Simulation summary

With HSE06-D3(BJ)//r2SCAN+rVV10, we obtain for trimethylaluminium adsorbed on a full inhibitor layer of (dimethylamino)trimethylsilane (bound by SiMe3(NMe2) + H* → SiC3H9* + C2H7N; 2.7 per nm²), less one molecule per cell, on amorphous Al2O3 surface bearing 7.2 OH groups per nm² (simulation cell cross-section 1.11 nm²) (remark: not checked against measurements; one patch of a glass that a learned potential made; the slab has a lower form) an E_ads of the molecule (negative = bound) of -1.83 eV. With r2SCAN+rVV10, we obtain for titanium-doped ZrO2 in the polar Pca2_1 phase, Ti on 6.25% of cation sites ((001) film, -1% biaxial strain, one Zr30Ti2O64 SQS) an effective number of nearest neighbors of Ti of 6.1, an average length of bonds to Ti of 2.019 Å, an effective number of nearest neighbors of Zr of 6.8, an average length of bonds to Zr of 2.137 Å, an effective number of nearest neighbors of O of 3.4 and an average length of bonds to O of 2.126 Å. With r2SCAN+rVV10, we obtain for the band of the symmetric N-H stretch of NH2 bonded to Mo (one mode per cell) at the reacting site after the step N-MoCl4* + NH3 → N-MoCl3(NH2)* + HCl (earlier: MoCl5 binds at N-H and loses Cl as HCl; one surface proton had also moved) on β-Si3N4(0001) with 6.0 NH2 and 6.0 NH per nm² (1.5 nm² cell) (remark: not checked against measurements; the product may have lower forms) an out-of-plane IR intensity per cell of 3.9 km/mol. With r2SCAN+rVV10//rev-vdW-DF2, we obtain for the reaction Ti(CH3)2Cp2* + H* → Ti(CH3)2(Cp)* + CpH* on Si-terminated C54-TiSi2(111) (remark: this method puts whole depositions too far uphill) a ΔEr (each adsorbed species calculated separately) of 0.21 eV. With DFT (r2SCAN), we obtain for a Ga atom (bonded to 4 O; 3.99 Å from the defect) at interstitial H (charge +1; as a hydroxyl; nearest metals Ga at 2.2 Å, Zn at 2.3 Å, Zn at 2.4 Å, In at 3.1 Å and Ga at 3.1 Å) in amorphous InGaZnO4 of low density (4.75 g/cm³) (remark: not checked against measurements; a learned potential made the glass; includes a lasting rearrangement of the glass; without the cell's charged background, about 0.2 eV higher per unit of positive charge; with the core hole its sign may differ) an initial-state Ga 1s core-level binding energy shift relative to the Ga average in the defect-free film of -0.03 eV and an initial-state Ga 1s core-level shift (CLS) from the same atom's binding energy in the pristine structure of 0.14 eV. With HSE06 (partly with r2SCAN force constants) + T-matrix and Boltzmann transport, we obtain for Ga on Si's site in 3C-SiC (F-43m) (charge -1, no free-carrier scattering, 1e20 defects/cm³) (remark: the same calculation in r2SCAN missed its lab check on dopants that give free carriers; the defect's scattering is probably a little low) an average inverse relaxation time for phonon-defect scattering at 2 THz of 0.20 ns⁻¹, an average inverse relaxation time for phonon-defect scattering at 3 THz of 1.6 ns⁻¹, an average inverse relaxation time for phonon-defect scattering at 4 THz of 9.9 ns⁻¹, an average inverse relaxation time for phonon-defect scattering at 6 THz of 300 ns⁻¹, an average inverse relaxation time for phonon-defect scattering at 8 THz of 87 ns⁻¹ and an average inverse relaxation time for phonon-defect scattering at 12 THz of 64 ns⁻¹. Calculations on C2H5_ads → CH3CH_ads + H_ads on silicon-terminated CoSi2(111) with optB88-vdW//rev-vdW-DF2 (remark: the same calculation in rev-vdW-DF2 missed its lab check) yield a forward activation barrier from the adsorbed reactant of 0.76 eV. Calculations on the I1 stacking fault on (0001) in ZnO (P63mc) (under 2% tensile biaxial strain in the plane, repeated every 48 Å) with TASK on r2SCAN geometries (remark: not checked against measurements) yield a calculated bandgap narrowing of 0.057 eV, a valence band edge shift with respect to the perfect crystal of 0.033 eV and a ΔEc relative to the perfect crystal (positive = higher in energy) of -0.024 eV. With RPBE//rev-vdW-DF2, we obtain for the reaction cyclo[CH(O)CH2CHCHCHCHCH2CH]* + O* → cyclo[C(O)CH2CHCHCHCHCH2CH]* + OH* on Cu(111) a transition-state energy relative to the separately adsorbed reactants of 0.78 eV. Calculations on In-doped m-ZrO2 (P21/c), 12.5 cat% In, with 3.12% compensating O vacancies (cell and ions relaxed to zero stress, single Zr28In4O62 SQS cell) with DFT (PBEsol) yield a ⟨ε^S⟩, static relative permittivity of 19.6, a minimum principal static dielectric constant (clamped, constant strain) of 17.0, an intermediate principal static dielectric constant at constant strain of 20.0 and a highest principal static k value at fixed strain of 21.9. Calculations on 4H-SiC (space group P6₃mc) in which Te replaces 2.78% of the Si atoms (1.3×10²¹ cm⁻³) (neutral dopant in a periodic supercell, quasi-cubic site with 4 C neighbors, undoped r2SCAN lattice parameters, Cs site symmetry, without SOC) with DFT (r2SCAN) (remark: not checked against measurements; another form is close in energy, and other methods may prefer it) yield a ΔE_VBM (doped minus undoped, host cores aligned) of -0.051 eV, a spectral weight retained by the valence band edge of 97 % and a VBM weight on Te of 0.8 %. Calculations on an O atom (neighbours Ga at 1.80 Å (which has 4 O), Ga at 1.87 Å (4 O), Ga at 1.93 Å (4 O); 2.11 Å from the defect) at an O vacancy holding one H (charge -1; as H on metal; the missing O was bonded to 3 Ga; nearest metals Ga at 1.6 Å, Ga at 1.9 Å, Ga at 2.4 Å, Ga at 3.2 Å and Ga at 3.5 Å) in Ga2O3 with an amorphous structure with DFT (r2SCAN) (remark: such values missed their lab check; a learned potential made the glass; metals trap two of the electrons, and in HSE06 such forms are almost never as stable as charge +1) yield a ¹⁷O quadrupolar coupling constant C_Q of 4.41 MHz and an EFG asymmetry parameter η of 0.28. Calculations on *Ti(NH)Cl2 → *Ti(NH)Cl + *Cl on the N/Ti-terminated TiN(100) facet with r2SCAN+rVV10//rev-vdW-DF2 (remark: this method puts whole depositions too far uphill) yield a ΔEr (each adsorbed species calculated separately) of 0.87 eV. With transition-state theory on rev-vdW-DF2//r2SCAN+rVV10, we obtain for the reaction Mo(CO)6 → Mo(CO)5* + CO* at a full inhibitor layer of benzaldehyde (bound by benzaldehyde → C7H5O* + ½ H2; 2.0 per nm²), less one molecule per cell, on clean W(110) surface (in-plane cell area 1.48 nm², pressure of the gas 10 Pa) (remark: not checked against measurements; from a constrained structure, not a true saddle; with estimated vibrations) a common logarithm of the net per-site reaction rate in s⁻¹ at 150 °C, competition from other reactions ignored of 4.2, a common logarithm of the net per-site reaction rate in s⁻¹ at 250 °C, competition from other reactions ignored of 4.1 and a common logarithm of the net per-site reaction rate in s⁻¹ at 350 °C, competition from other reactions ignored of 4.0. With r2SCAN+rVV10, we obtain for one Ar atom in a-Si:H with 10 at.% H (H12Si108 model) (one cell's permeation bottleneck, inside a ring of 11 Si, center 0.77 Å from the nearest original glass atom position, tightest contact 2.27 Å from Ar to H) (remark: a learned potential made the glass) a distance covered in the barrier-crossing hop of 6.4 Å, a max net atomic shift over the hop (glass atoms only) of 2.1 Å, a single-hop migration barrier from the shallower site (coarser settings) of 1.06 eV and an activation energy for that single hop out of the deeper well (coarser computational settings) of 2.44 eV. Calculations on the reaction GeCl2(g) → GeCl2* (addition to dangling bonds; the Ge atom bridges the two sites) at two bonded surface atoms (bare Si and bare Si) on H-terminated Si(110) except at the reaction site (periodic surface cell, 1.25 nm²) with transition-state theory on HSE06-D3(BJ)//r2SCAN+rVV10 with a ωB97M-V cluster correction (remark: r2SCAN+rVV10 missed its lab check on barriers; a barrierless path may exist; a lower path may exist) yield a log10 of the rate in s⁻¹ per unoccupied site for gas-phase reactant at 1 Torr crossing the barrier at 800 °C of 4.2, a log10 of the rate in s⁻¹ per unoccupied site for gas-phase reactant at 1 Torr crossing the barrier at 1000 °C of 3.9, a log₁₀ of the first-order rate constant for reaction from the adsorbed state, in s⁻¹, at 400 °C of 11.8, a log₁₀ of the first-order rate constant for reaction from the adsorbed state, in s⁻¹, at 600 °C of 12.0, a log₁₀ of the first-order rate constant for reaction from the adsorbed state, in s⁻¹, at 800 °C of 12.1 and a log₁₀ of the first-order rate constant for reaction from the adsorbed state, in s⁻¹, at 1000 °C of 12.1.